When Mg2SnF6 (magnesium tin fluoride) [P-31m] is calculated with r²SCAN with spin–orbit coupling, the valence-band spin splitting Δv is 0.00 meV, the k-linear spin-splitting coefficient of the valence band is 0.00 eV Å, the spin-orbit-induced spin splitting in the conduction band is 0.00 meV and the linear spin-splitting coefficient of the conduction band is 0.00 eV Å. When La2PH3 [P-3m1] is calculated with r²SCAN with spin–orbit coupling, the valence-band spin splitting Δv is 0.00 meV, the k-linear spin-splitting coefficient of the valence band is 0.00 eV Å, the spin-orbit-induced spin splitting in the conduction band is 0.00 meV and the linear spin-splitting coefficient of the conduction band is 0.00 eV Å. When Al9Si2O19B [Cm] is calculated with r²SCAN with spin–orbit coupling, the valence-band spin splitting Δv is 0.00 meV and the spin-orbit-induced spin splitting in the conduction band is 0.00 meV. We ran r²SCAN with spin–orbit coupling on Li2HfI6 (lithium hafnium iodide) [R-3] and found that its valence-band spin splitting Δv is 0.00 meV, its k-linear spin-splitting coefficient of the valence band is 0.00 eV Å, its spin-orbit-induced spin splitting in the conduction band is 0.00 meV and its linear spin-splitting coefficient of the conduction band is 0.00 eV Å. We ran r²SCAN with spin–orbit coupling on TlYOSe [P4/nmm] and found that its valence-band spin splitting Δv is 0.00 meV, its k-linear spin-splitting coefficient of the valence band is 0.00 eV Å, its spin-orbit-induced spin splitting in the conduction band is 0.00 meV and its linear spin-splitting coefficient of the conduction band is 0.00 eV Å. When KNa2AuO2 (potassium sodium gold oxide) [Pnnm] is calculated with r²SCAN with spin–orbit coupling, the valence-band spin splitting Δv is 0.00 meV, the k-linear spin-splitting coefficient of the valence band is 0.00 eV Å, the spin-orbit-induced spin splitting in the conduction band is 0.00 meV and the linear spin-splitting coefficient of the conduction band is 0.00 eV Å. We ran r²SCAN with spin–orbit coupling on C18H22Cl4N10O3Re2 [C2/m] and found that its valence-band spin splitting Δv is 0.00 meV, its k-linear spin-splitting coefficient of the valence band is 0.00 eV Å, its spin-orbit-induced spin splitting in the conduction band is 0.00 meV and its linear spin-splitting coefficient of the conduction band is 0.00 eV Å. When RbAuThTe3 (rubidium gold thorium telluride) [Cmcm] is calculated with r²SCAN with spin–orbit coupling, the valence-band spin splitting Δv is 0.00 meV, the k-linear spin-splitting coefficient of the valence band is 0.00 eV Å, the spin-orbit-induced spin splitting in the conduction band is 0.00 meV and the linear spin-splitting coefficient of the conduction band is 0.00 eV Å. We ran r²SCAN with spin–orbit coupling on Cs2CuAl3F12 (cesium copper aluminum fluoride) [R-3m] and found that its valence-band spin splitting Δv is 0.00 meV, its k-linear spin-splitting coefficient of the valence band is 0.00 eV Å, its spin-orbit-induced spin splitting in the conduction band is 0.00 meV and its linear spin-splitting coefficient of the conduction band is 0.00 eV Å. When K3Bi2V3O12 [C2/c] is calculated with r²SCAN with spin–orbit coupling, the valence-band spin splitting Δv is 0.00 meV, the k-linear spin-splitting coefficient of the valence band is 0.00 eV Å, the spin-orbit-induced spin splitting in the conduction band is 0.00 meV and the linear spin-splitting coefficient of the conduction band is 0.00 eV Å. When ZrGeF6 [P2/c] is calculated with r²SCAN with spin–orbit coupling, the valence-band spin splitting Δv is 0.00 meV, the k-linear spin-splitting coefficient of the valence band is 0.00 eV Å, the spin-orbit-induced spin splitting in the conduction band is 0.00 meV and the linear spin-splitting coefficient of the conduction band is 0.00 eV Å. When Hg2PbTeO6 [R-3] is calculated with r²SCAN with spin–orbit coupling, the valence-band spin splitting Δv is 0.00 meV, the k-linear spin-splitting coefficient of the valence band is 0.00 eV Å, the spin-orbit-induced spin splitting in the conduction band is 0.00 meV and the linear spin-splitting coefficient of the conduction band is 0.00 eV Å. We ran r²SCAN with spin–orbit coupling on C4H8BNaO4 [C2/c] and found that its valence-band spin splitting Δv is 0.00 meV, its k-linear spin-splitting coefficient of the valence band is 0.00 eV Å, its spin-orbit-induced spin splitting in the conduction band is 0.00 meV and its linear spin-splitting coefficient of the conduction band is 0.00 eV Å. When C30H30N4O8 [P-1] is calculated with r²SCAN with spin–orbit coupling, the valence-band spin splitting Δv is 0.00 meV, the k-linear spin-splitting coefficient of the valence band is 0.00 eV Å, the spin-orbit-induced spin splitting in the conduction band is 0.00 meV and the linear spin-splitting coefficient of the conduction band is 0.00 eV Å. We ran r²SCAN with spin–orbit coupling on C11H13FO4 [C2] and found that its valence-band spin splitting Δv is 0.00 meV and its spin-orbit-induced spin splitting in the conduction band is 0.00 meV. When Hg3(BO3)2 [R-3c] is calculated with r²SCAN with spin–orbit coupling, the valence-band spin splitting Δv is 0.00 meV, the k-linear spin-splitting coefficient of the valence band is 0.00 eV Å, the spin-orbit-induced spin splitting in the conduction band is 0.00 meV and the linear spin-splitting coefficient of the conduction band is 0.00 eV Å. We ran r²SCAN with spin–orbit coupling on C9H17NO3 [P2_1] and found that its valence-band spin splitting Δv is 0.00 meV and its spin-orbit-induced spin splitting in the conduction band is 1 meV. When Cd2B2O5 (cadmium pyroborate) [P-1] is calculated with r²SCAN with spin–orbit coupling, the valence-band spin splitting Δv is 0.00 meV, the k-linear spin-splitting coefficient of the valence band is 0.00 eV Å, the spin-orbit-induced spin splitting in the conduction band is 0.00 meV and the linear spin-splitting coefficient of the conduction band is 0.00 eV Å. When Rb2LiGaSb2 (rubidium lithium gallium antimonide) [Ibam] is calculated with r²SCAN with spin–orbit coupling, the valence-band spin splitting Δv is 0.00 meV, the k-linear spin-splitting coefficient of the valence band is 0.00 eV Å, the spin-orbit-induced spin splitting in the conduction band is 0.00 meV and the linear spin-splitting coefficient of the conduction band is 0.00 eV Å. When C20H11ClN2O2 [P-1] is calculated with r²SCAN with spin–orbit coupling, the valence-band spin splitting Δv is 0.00 meV, the k-linear spin-splitting coefficient of the valence band is 0.00 eV Å, the spin-orbit-induced spin splitting in the conduction band is 0.00 meV and the linear spin-splitting coefficient of the conduction band is 0.00 eV Å. We ran r²SCAN with spin–orbit coupling on Sr2ScInS5 [Cmc21] and found that its valence-band spin splitting Δv is 5 meV, its k-linear spin-splitting coefficient of the valence band is 0.11 eV Å and its spin-orbit-induced spin splitting in the conduction band is 0.00 meV. When PtSnTe (platinum tin telluride) [P2_13] is calculated with r²SCAN with spin–orbit coupling, the valence-band spin splitting Δv is 53 meV and the spin-orbit-induced spin splitting in the conduction band is 27 meV. We ran r²SCAN with spin–orbit coupling on LiMnO4·3H2O [P6_3mc] and found that its valence-band spin splitting Δv is 0.00 meV and its spin-orbit-induced spin splitting in the conduction band is 0.00 meV. When TlCaScBr6 (thallium calcium scandium bromide) [P-31c] is calculated with r²SCAN with spin–orbit coupling, the valence-band spin splitting Δv is 0.00 meV, the k-linear spin-splitting coefficient of the valence band is 0.00 eV Å, the spin-orbit-induced spin splitting in the conduction band is 0.00 meV and the linear spin-splitting coefficient of the conduction band is 0.00 eV Å. We ran r²SCAN with spin–orbit coupling on RaAg2SnSe4 (radium silver tin selenide) [I222] and found that its valence-band spin splitting Δv is 0.00 meV and its spin-orbit-induced spin splitting in the conduction band is 0.00 meV. We ran r²SCAN with spin–orbit coupling on CH4LiN3 (lithium guanidinate) [P2_1/c] and found that its valence-band spin splitting Δv is 0.00 meV, its k-linear spin-splitting coefficient of the valence band is 0.00 eV Å, its spin-orbit-induced spin splitting in the conduction band is 0.00 meV and its linear spin-splitting coefficient of the conduction band is 0.00 eV Å. When FrGa(SeO4)2 [C2/m] is calculated with r²SCAN with spin–orbit coupling, the valence-band spin splitting Δv is 0.00 meV, the k-linear spin-splitting coefficient of the valence band is 0.00 eV Å, the spin-orbit-induced spin splitting in the conduction band is 0.00 meV and the linear spin-splitting coefficient of the conduction band is 0.00 eV Å. When Ba2CN2BrCl [Cm] is calculated with r²SCAN with spin–orbit coupling, the valence-band spin splitting Δv is 5 meV and the spin-orbit-induced spin splitting in the conduction band is 0.00 meV. When K(NH3)OH [C2/m] is calculated with r²SCAN with spin–orbit coupling, the valence-band spin splitting Δv is 0.00 meV, the k-linear spin-splitting coefficient of the valence band is 0.00 eV Å, the spin-orbit-induced spin splitting in the conduction band is 0.00 meV and the linear spin-splitting coefficient of the conduction band is 0.00 eV Å. We ran r²SCAN with spin–orbit coupling on C14H16N2O2S [P-1] and found that its valence-band spin splitting Δv is 0.00 meV, its k-linear spin-splitting coefficient of the valence band is 0.00 eV Å, its spin-orbit-induced spin splitting in the conduction band is 0.00 meV and its linear spin-splitting coefficient of the conduction band is 0.00 eV Å. When CaTi5O11 (calcium titanium oxide) [Pnma] is calculated with r²SCAN with spin–orbit coupling, the valence-band spin splitting Δv is 0.00 meV, the k-linear spin-splitting coefficient of the valence band is 0.00 eV Å, the spin-orbit-induced spin splitting in the conduction band is 0.00 meV and the linear spin-splitting coefficient of the conduction band is 0.00 eV Å. When C17H12N2O [P-1] is calculated with r²SCAN with spin–orbit coupling, the valence-band spin splitting Δv is 0.00 meV, the k-linear spin-splitting coefficient of the valence band is 0.00 eV Å, the spin-orbit-induced spin splitting in the conduction band is 0.00 meV and the linear spin-splitting coefficient of the conduction band is 0.00 eV Å.